Calculated properties

1. Au2AgIn (P3m1): SevenNet-l3i5 (machine-learned potential) (remark: without LO-TO splitting) highest zone-center phonon frequency 142 cm⁻¹